{"formula": "BiCuP2Se6", "sg": "R-3, no. 148", "xc": "r2SCAN+rVV10", "average Bi vibrational frequency ωav [cm-1]": 75, "average Cu vibrational frequency ωav [cm-1]": 116, "average P vibrational frequency ωav [cm-1]": 362, "average Se vibrational frequency ωav [cm-1]": 136}
{"formula": "BaNd2S5Zn", "sg": "I4/mcm, no. 140", "xc": "r2SCAN meta-GGA", "average Ba vibrational frequency ωav [cm-1]": 74, "average Nd vibrational frequency ωav [cm-1]": 108, "average Zn vibrational frequency ωav [cm-1]": 159, "average S vibrational frequency ωav [cm-1]": 213}
{"formula": "schafarzikite-type MgO4Sb2", "xc": "r2SCAN meta-GGA", "average Mg vibrational frequency ωav [cm-1]": 333, "average Sb vibrational frequency ωav [cm-1]": 166, "average O vibrational frequency ωav [cm-1]": 428}
{"formula": "beta-AgAlO2", "xc": "r2SCAN meta-GGA", "average Ag vibrational frequency ωav [cm-1]": 77, "average Al vibrational frequency ωav [cm-1]": 469, "average O vibrational frequency ωav [cm-1]": 462}
{"formula": "As3CsO8", "sg": "C2/c, no. 15", "xc": "r2SCAN meta-GGA", "average Cs vibrational frequency ωav [cm-1]": 52, "average As vibrational frequency ωav [cm-1]": 318, "average O vibrational frequency ωav [cm-1]": 498}
{"formula": "InMgSm", "sg": "P-62m, no. 189", "xc": "r2SCAN meta-GGA", "average Sm vibrational frequency ωav [cm-1]": 90, "average Mg vibrational frequency ωav [cm-1]": 204, "average In vibrational frequency ωav [cm-1]": 106}
{"formula": "CuMo2O8Sb", "sg": "C2/c, no. 15", "xc": "r2SCAN meta-GGA", "average Cu vibrational frequency ωav [cm-1]": 128, "average Mo vibrational frequency ωav [cm-1]": 268, "average Sb vibrational frequency ωav [cm-1]": 154, "average O vibrational frequency ωav [cm-1]": 429}
{"formula": "Sr2SiO4", "sg": "Fddd", "xc": "r2SCAN meta-GGA", "average Sr vibrational frequency ωav [cm-1]": 144, "average Si vibrational frequency ωav [cm-1]": 574, "average O vibrational frequency ωav [cm-1]": 444}
{"formula": "As2F12Pd", "sg": "P-1, no. 2", "xc": "r2SCAN+rVV10", "average Pd vibrational frequency ωav [cm-1]": 156, "average As vibrational frequency ωav [cm-1]": 344, "average F vibrational frequency ωav [cm-1]": 359}
{"formula": "BO9WY3", "sg": "P63, no. 173", "xc": "r2SCAN meta-GGA", "average Y vibrational frequency ωav [cm-1]": 181, "average W vibrational frequency ωav [cm-1]": 200, "average B vibrational frequency ωav [cm-1]": 922, "average O vibrational frequency ωav [cm-1]": 465}
{"formula": "scheelite-type AgO4Tc", "sg": "I41/a, no. 88", "xc": "r2SCAN meta-GGA", "average Ag vibrational frequency ωav [cm-1]": 74, "average Tc vibrational frequency ωav [cm-1]": 285, "average O vibrational frequency ωav [cm-1]": 426}
{"formula": "Al2Br7K", "sg": "P21/c, no. 14", "xc": "r2SCAN+rVV10", "average K vibrational frequency ωav [cm-1]": 88, "average Al vibrational frequency ωav [cm-1]": 339, "average Br vibrational frequency ωav [cm-1]": 99}
{"formula": "GeSe3Si", "sg": "C2/m, no. 12", "xc": "r2SCAN+rVV10", "average Ge vibrational frequency ωav [cm-1]": 134, "average Si vibrational frequency ωav [cm-1]": 353, "average Se vibrational frequency ωav [cm-1]": 142}
{"formula": "IrO4Ru", "sg": "I41md, no. 109", "xc": "r2SCAN meta-GGA", "average phonon frequency [cm-1]": 434, "Debye temperature from the mean phonon frequency [K]": 833, "largest phonon band gap [cm-1]": 74, "energy of zero-point lattice vibrations [meV/atom]": 80.8, "constant-volume specific heat capacity at 298 K [J/g·K]": 0.289}
{"formula": "Cd4TeSe3", "sg": "Pmm2", "xc": "r2SCAN+rVV10", "average Cd vibrational frequency ωav [cm-1]": 98, "average Te vibrational frequency ωav [cm-1]": 111, "average Se vibrational frequency ωav [cm-1]": 146}
{"formula": "F3Sc", "sg": "P6/mmm, no. 191", "xc": "r2SCAN meta-GGA", "average Sc vibrational frequency ωav [cm-1]": 313, "average F vibrational frequency ωav [cm-1]": 270}